Compound & Space group & Functional & Result \\
\hline
BaS4O13 & C2/c & r2SCAN & RMS atomic displacement (Ba, a axis, 298 K) 0.113 angstrom; rms displacement u_rms of Ba along [010] at T = 298 K 0.126 angstrom; rms displacement of Ba along c at 298 K 0.128 angstrom; RMS atomic displacement (S, a axis, 298 K) 0.122 angstrom; rms displacement u_rms of S along [010] at T = 298 K 0.133 angstrom; rms displacement of S along c at 298 K 0.137 angstrom \\
tetragonal CuGa₃As₂Te₂ & P4̄m2 & r2SCAN+rVV10 & rms displacement of Te along c at 298 K 0.093 angstrom; u_rms of Te perpendicular to c at 298 K 0.097 angstrom \\
orthorhombic La₂Ta₃O₈S₂ & Pnnm & r2SCAN & RMS atomic displacement (La, a axis, 298 K) 0.078 angstrom; rms displacement u_rms of La along [010] at T = 298 K 0.074 angstrom; rms displacement of La along c at 298 K 0.063 angstrom; RMS atomic displacement (Ta, a axis, 298 K) 0.056 angstrom; rms displacement u_rms of Ta along [010] at T = 298 K 0.065 angstrom; rms displacement of Ta along c at 298 K 0.059 angstrom \\
hexagonal LaPdAs & P6₃/mmc & r2SCAN & rms displacement of La along c at 298 K 0.083 angstrom; u_rms of La perpendicular to c at 298 K 0.089 angstrom; rms displacement of Pd along c at 298 K 0.117 angstrom; u_rms of Pd perpendicular to c at 298 K 0.091 angstrom; rms displacement of As along c at 298 K 0.119 angstrom; u_rms of As perpendicular to c at 298 K 0.080 angstrom \\
trigonal SrZrWO₆ & P3̄1c & r2SCAN & rms displacement of Sr along c at 298 K 0.080 angstrom; u_rms of Sr perpendicular to c at 298 K 0.110 angstrom; rms displacement of Zr along c at 298 K 0.127 angstrom; u_rms of Zr perpendicular to c at 298 K 0.085 angstrom; rms displacement of W along c at 298 K 0.103 angstrom; u_rms of W perpendicular to c at 298 K 0.081 angstrom \\
rhombohedral BaSrNF & R3m & r2SCAN & rms displacement of F along c at 298 K 0.131 angstrom; u_rms of F perpendicular to c at 298 K 0.146 angstrom \\
monoclinic SrPuO₄ & C2/m & r2SCAN & RMS atomic displacement (O, a axis, 298 K) 0.082 angstrom; rms displacement u_rms of O along [010] at T = 298 K 0.091 angstrom; rms displacement of O along c at 298 K 0.079 angstrom \\
trigonal SrCd₂As₂ & P3̄m1 & r2SCAN+rVV10 & rms displacement of Sr along c at 298 K 0.099 angstrom; u_rms of Sr perpendicular to c at 298 K 0.100 angstrom; rms displacement of Cd along c at 298 K 0.113 angstrom; u_rms of Cd perpendicular to c at 298 K 0.108 angstrom; rms displacement of As along c at 298 K 0.097 angstrom; u_rms of As perpendicular to c at 298 K 0.093 angstrom \\
monoclinic Tm(SO₄)(OH) & P2₁/c & r2SCAN & RMS atomic displacement (S, a axis, 298 K) 0.067 angstrom; rms displacement u_rms of S along [010] at T = 298 K 0.069 angstrom; rms displacement of S along c at 298 K 0.071 angstrom; RMS atomic displacement (O, a axis, 298 K) 0.094 angstrom; rms displacement u_rms of O along [010] at T = 298 K 0.097 angstrom; rms displacement of O along c at 298 K 0.095 angstrom \\
triclinic Ti₄GeSi₇ & P1̄ & r2SCAN & RMS atomic displacement (Si, a axis, 298 K) 0.063 angstrom; rms displacement u_rms of Si along [010] at T = 298 K 0.073 angstrom; rms displacement of Si along c at 298 K 0.066 angstrom \\
monoclinic Sr₂TiO₄ & P2₁/c & r2SCAN & RMS atomic displacement (Sr, a axis, 298 K) 0.093 angstrom; rms displacement u_rms of Sr along [010] at T = 298 K 0.083 angstrom; rms displacement of Sr along c at 298 K 0.091 angstrom; RMS atomic displacement (Ti, a axis, 298 K) 0.074 angstrom; rms displacement u_rms of Ti along [010] at T = 298 K 0.069 angstrom; rms displacement of Ti along c at 298 K 0.077 angstrom \\
CsNdCdTe3 & Cmcm & r2SCAN+rVV10 & RMS atomic displacement (Cs, a axis, 298 K) 0.148 angstrom; rms displacement u_rms of Cs along [010] at T = 298 K 0.147 angstrom; rms displacement of Cs along c at 298 K 0.197 angstrom; RMS atomic displacement (Nd, a axis, 298 K) 0.104 angstrom; rms displacement u_rms of Nd along [010] at T = 298 K 0.143 angstrom; rms displacement of Nd along c at 298 K 0.109 angstrom \\
tetragonal ErPO₄ & I4₁/amd & r2SCAN & rms displacement of Er along c at 298 K 0.051 angstrom; u_rms of Er perpendicular to c at 298 K 0.062 angstrom; rms displacement of P along c at 298 K 0.049 angstrom; u_rms of P perpendicular to c at 298 K 0.062 angstrom; rms displacement of O along c at 298 K 0.068 angstrom; u_rms of O perpendicular to c at 298 K 0.084 angstrom \\
monoclinic GdMoO₄F & P2₁/c & r2SCAN & RMS atomic displacement (Gd, a axis, 298 K) 0.078 angstrom; rms displacement u_rms of Gd along [010] at T = 298 K 0.082 angstrom; rms displacement of Gd along c at 298 K 0.071 angstrom; RMS atomic displacement (Mo, a axis, 298 K) 0.082 angstrom; rms displacement u_rms of Mo along [010] at T = 298 K 0.074 angstrom; rms displacement of Mo along c at 298 K 0.079 angstrom \\
double perovskite La₂NiPtO₆ & - & r2SCAN+U & RMS atomic displacement (Pt, a axis, 298 K) 0.055 angstrom; rms displacement u_rms of Pt along [010] at T = 298 K 0.054 angstrom; rms displacement of Pt along c at 298 K 0.053 angstrom; RMS atomic displacement (O, a axis, 298 K) 0.083 angstrom; rms displacement u_rms of O along [010] at T = 298 K 0.088 angstrom; rms displacement of O along c at 298 K 0.083 angstrom \\
triclinic K₆Pb₂O₅ & P1̄ & r2SCAN & RMS atomic displacement (K, a axis, 298 K) 0.149 angstrom; rms displacement u_rms of K along [010] at T = 298 K 0.139 angstrom; rms displacement of K along c at 298 K 0.141 angstrom; RMS atomic displacement (Pb, a axis, 298 K) 0.115 angstrom; rms displacement u_rms of Pb along [010] at T = 298 K 0.117 angstrom; rms displacement of Pb along c at 298 K 0.115 angstrom \\
β-KSiH₃ & Pnma & r2SCAN & RMS atomic displacement (K, a axis, 298 K) 0.166 angstrom; rms displacement u_rms of K along [010] at T = 298 K 0.172 angstrom; rms displacement of K along c at 298 K 0.165 angstrom; RMS atomic displacement (Si, a axis, 298 K) 0.151 angstrom; rms displacement u_rms of Si along [010] at T = 298 K 0.167 angstrom; rms displacement of Si along c at 298 K 0.150 angstrom \\
monoclinic Ca₃Si₂P₄ & P2₁/c & r2SCAN & RMS atomic displacement (Ca, a axis, 298 K) 0.095 angstrom; rms displacement u_rms of Ca along [010] at T = 298 K 0.095 angstrom; rms displacement of Ca along c at 298 K 0.096 angstrom; RMS atomic displacement (Si, a axis, 298 K) 0.081 angstrom; rms displacement u_rms of Si along [010] at T = 298 K 0.078 angstrom; rms displacement of Si along c at 298 K 0.077 angstrom \\
tetragonal SrAlGeF & P4/nmm & r2SCAN & rms displacement of F along c at 298 K 0.111 angstrom; u_rms of F perpendicular to c at 298 K 0.100 angstrom \\
orthorhombic CsSmCdTe₃ & Cmcm & r2SCAN+rVV10 & RMS atomic displacement (Cs, a axis, 298 K) 0.149 angstrom; rms displacement u_rms of Cs along [010] at T = 298 K 0.146 angstrom; rms displacement of Cs along c at 298 K 0.192 angstrom; RMS atomic displacement (Sm, a axis, 298 K) 0.104 angstrom; rms displacement u_rms of Sm along [010] at T = 298 K 0.139 angstrom; rms displacement of Sm along c at 298 K 0.108 angstrom \\
MgCrN2 & P63/mmc & r2SCAN & rms displacement of Mg along c at 298 K 0.060 angstrom; u_rms of Mg perpendicular to c at 298 K 0.057 angstrom; rms displacement of Cr along c at 298 K 0.044 angstrom; u_rms of Cr perpendicular to c at 298 K 0.044 angstrom; rms displacement of N along c at 298 K 0.053 angstrom; u_rms of N perpendicular to c at 298 K 0.057 angstrom \\
tetragonal Ga₄GeSb₂Se & I4̄2m & r2SCAN+rVV10 & rms displacement of Ga along c at 298 K 0.107 angstrom; u_rms of Ga perpendicular to c at 298 K 0.108 angstrom; rms displacement of Ge along c at 298 K 0.101 angstrom; u_rms of Ge perpendicular to c at 298 K 0.101 angstrom; rms displacement of Sb along c at 298 K 0.096 angstrom; u_rms of Sb perpendicular to c at 298 K 0.099 angstrom \\
triclinic Y₃BiO₇ & P1̄ & r2SCAN & RMS atomic displacement (Y, a axis, 298 K) 0.065 angstrom; rms displacement u_rms of Y along [010] at T = 298 K 0.066 angstrom; rms displacement of Y along c at 298 K 0.073 angstrom; RMS atomic displacement (Bi, a axis, 298 K) 0.052 angstrom; rms displacement u_rms of Bi along [010] at T = 298 K 0.057 angstrom; rms displacement of Bi along c at 298 K 0.056 angstrom \\
monoclinic ScHf₅N₆ & C2/m & r2SCAN & RMS atomic displacement (N, a axis, 298 K) 0.060 angstrom; rms displacement u_rms of N along [010] at T = 298 K 0.060 angstrom; rms displacement of N along c at 298 K 0.060 angstrom \\